PET-OMAD-S (machine-learned potential) run on hexagonal InAgTi (P6₃/mmc) finished: formation energy = -0.08 eV per atom
r2SCAN+D3(BJ) run on monoclinic H₄MnO₂Cl₂ (C2/m) (remark: not the ground state) finished: formation energy = -1.29 eV per atom [expt.: formation enthalpy = -261 kcal/mol (298 K)]
rev-vdW-DF2 run on ZrTi2Te6 (P-31m), sheet, 1 layer finished: formation energy = -0.68 eV per atom
BLYP run on alpha-Si3N4 (P31c) (remark: doubtful: it includes the strain energy of another functional's geometry) finished: formation energy = -0.99 eV per atom [expt.: formation enthalpy = -828.9 kJ/mol (α)]
rev-vdW-DF2 run on hexagonal AgSc₆Te₂ (P6̄2m) (remark: doubtful: it includes the strain energy of another functional's geometry) finished: formation energy = -0.61 eV per atom
MS1 run on ZrSnPtSe6 (Cm) (remark: doubtful: it includes the strain energy of another functional's geometry) finished: formation energy = -0.69 eV per atom
DFT (PBEsol) run on orthorhombic InHg₂AgSe₂S₂ (Fmm2) finished: formation energy = -0.29 eV per atom
DFT (PBEsol) run on FeCo5Pd (R3m) finished: formation energy = 0.09 eV per atom
r2SCAN meta-GGA run on orthorhombic Ni₂La₃N₃SbP (Cmcm) finished: formation energy = -1.13 eV per atom
BEEF-vdW run on monoclinic Ta₂Cr₂C₃ (C2/m) (remark: doubtful: it includes the strain energy of another functional's geometry) finished: formation energy = -0.40 eV per atom
PET-OMat-S (machine-learned potential) run on tetragonal ZnNiRhTa (I4̄m2) finished: formation energy = -0.39 eV per atom
DFT (PBEsol) run on orthorhombic Co₂ScLaGeSi (Imm2) finished: formation energy = -0.69 eV per atom